Calculated properties

- CuNi4Pt3 in Pmm2, #25: MACE-MPA-0 (machine-learned potential) heat of formation -0.05 eV atom⁻¹
- GaP3Sb2 in Immm, #71: r2SCAN heat of formation 0.11 eV atom⁻¹